Simulation summary

We ran the study of doping limits (r2SCAN, against HSE06's band edges) on BiNdCaBaO6 (space group P-1, #2) and found that its E_CBM − E_pin for n-type doping is 1.55 eV. When GaInCu2Te4 (space group I-4, #82) is calculated with the study of doping limits (r2SCAN, against HSE06's band edges), the E_CBM − E_pin for n-type doping is 0.43 eV, the p-type doping limit above the VBM is -0.30 eV and the max(n-type doping limit below CBM, p-type doping limit above VBM) is 0.43 eV. We ran the study of doping limits (r2SCAN+rVV10, against HSE06's band edges) on CdLuCsTe3 (space group Cmcm, #63) and found that its E_CBM − E_pin for n-type doping is 0.47 eV, its p-type doping limit above the VBM is -0.33 eV and its lower of the n-type and p-type doping limits is -0.33 eV. When CdLiKO2 (space group C2/m, #12) is calculated with the study of doping limits (r2SCAN, against HSE06's band edges), the E_CBM − E_pin for n-type doping is 0.184 eV and the p-type doping limit above the VBM is 0.50 eV. When rocksaline MoMgN2 is calculated with the study of doping limits (r2SCAN, against HSE06's band edges), the E_CBM − E_pin for n-type doping is -0.33 eV and the p-type doping limit above the VBM is -1.79 eV. When orpiment (As2S3) is calculated with the study of doping limits (r2SCAN+rVV10, against HSE06's band edges), the E_CBM − E_pin for n-type doping is 0.375 eV and the p-type doping limit above the VBM is 0.07 eV. When Cu2CdO4 (space group I41/a) is calculated with the study of doping limits (r2SCAN, against HSE06's band edges), the E_CBM − E_pin for n-type doping is -1.55 eV and the p-type doping limit above the VBM is 0.19 eV. When SnZn2GeSb4 (space group I-4, #82) is calculated with the study of doping limits (r2SCAN, against HSE06's band edges), the E_CBM − E_pin for n-type doping is 0.03 eV, the p-type doping limit above the VBM is -0.40 eV and the lower of the n-type and p-type doping limits is -0.40 eV. We ran the study of doping limits (r2SCAN, against HSE06's band edges) on V3KO8 (space group P2_1/m, #11) and found that its E_CBM − E_pin for n-type doping is -0.22 eV. We ran the study of doping limits (r2SCAN+rVV10, against HSE06's band edges) on Sc2Te5O13 (space group P-1, #2) and found that its E_CBM − E_pin for n-type doping is 1.49 eV and its p-type doping limit above the VBM is 1.14 eV. When chalcopyrite GaCuTe2 (space group I-42d, #122) is calculated with the study of doping limits (r2SCAN, against HSE06's band edges), the E_CBM − E_pin for n-type doping is 0.608 eV and the p-type doping limit above the VBM is -0.38 eV. We ran the study of doping limits (r2SCAN+rVV10, against HSE06's band edges) on AlSb and found that its E_CBM − E_pin for n-type doping is 0.00 eV, its p-type doping limit above the VBM is -0.56 eV and its lower of the n-type and p-type doping limits is -0.56 eV.